Calculated properties

Calculations on Cd$_{5}$Pd$_{4}$ [I4/mmm] with MACE-MPA-0 (machine-learned potential) yield a c$_{44}$ of 50.36 GPa, a maximum phonon frequency at Γ (simulation cell) of 148.5 1/cm, a Poisson's ratio from the Hill-averaged bulk and shear moduli of 0.357, a longitudinal acoustic velocity (polycrystalline average) of 3.506 km s⁻¹, a S-wave velocity of the polycrystalline material of 1.654 km s⁻¹ and a Debye characteristic temperature from elastic data of 210.9 K.

With vdW-DF, we obtain for the ZrScTe(101) surface [P4/nmm] (10.9 Å film) a WF of 2.39 eV.

Calculations on Ti$_{2}$TaC$_{3}$ [P$\bar{3}$m1] with vdW-DF yield an average DOS within approximately ±0.4 eV of the Fermi level of 0.261 states/eV per atom.

Calculations on a $\mathrm{Sc_{Yb}}$ center in antiperovskite PbYb$_{3}$O (16.7% Sc) with DFT (r2SCAN) (remark: doubtful) yield an average distance from the dopant site to its 2 nearest neighbors of 2.193 Å and a change in average atomic volume of -4.064 %.

With DFT (PBEsol), we obtain for the (100) surface of CrP2 [C2/m] (7.1 Å film) a surface energy of 1.76 J/m².

Calculations on NiCuBaP$_{4}$ [I$\bar{4}$m2] with PET-OMat-S (machine-learned potential) yield an average volume per atom of 18.5 Å³/atom.

With DFT (PBEsol), we obtain for the ZnNiY$_{2}$(110) surface [Fm$\bar{3}$m] (9.7 Å film) a WF of 3.34 eV.

Calculations on the (10-10) surface of MoCo5 [P-62m] (11.3 Å film) with HSEsol yield a WF of 4.67 eV.

Calculations on a $\mathrm{Sn_{In}}$ center in InNbTa [I4mm] (1 in 9) with PET-MAD-S 1.6 (machine-learned potential) yield a ΔE$_{sub}$ of -0.23 eV.

Calculations on the (10-11) surface of La2Pd6Sn [P-3m1] (11.6 Å film) with DFT (PBEsol) yield a surface energy of 1.23 J/m².

Calculations on the Sc$_{3}$S$_{2}$(0001) surface [R$\bar{3}$c] (11.7 Å film) with DFT (PBEsol) yield an average DOS within approximately ±0.2 eV of the Fermi level of 0.939 states/eV per atom.

With r²SCAN+SOC, we obtain for a $\mathrm{Rh_{Au}}$ center in face-centered cubic gold (1 in 27) (remark: doubtful) a ΔE$_{sub}$ of 0.23 eV.

With DFT (r2SCAN), we obtain for BaNiGe [Cmce] a ΔH$_{f}$ of -0.54 eV per atom.

Calculations on a $\mathrm{Ga_{In}}$[0] center (site 1 of 4) in Ga$_{4}$In$_{4}$Se$_{7}$Te [Pm] (32-atom cell) with DD-r²SCANH yield a theoretical largest spacing between adjacent energy levels near the Fermi level of 1.569 eV and a theoretical ε(lowest unoccupied) − ε(highest occupied) of 1.569 eV.

With DFT (PBEsol), we obtain for the Pd$_{2}$La$_{2}$SiAs(11$\bar{2}$0) surface [P$\bar{6}$m2] (10.7 Å film) an average DOS within approximately ±0.2 eV of the Fermi level of 0.658 states/eV per atom.

With hybrid DFT (HSE06), we obtain for hexagonal InGaO3 [P63/mmc] a theoretical largest spacing between adjacent energy levels near the Fermi level of 3.304 eV and a theoretical ε(lowest unoccupied) − ε(highest occupied) of 3.304 eV. When InGaO3 (β-Ga2O3 type, C2/m) is measured, the band gap is 3.3 eV (approximate).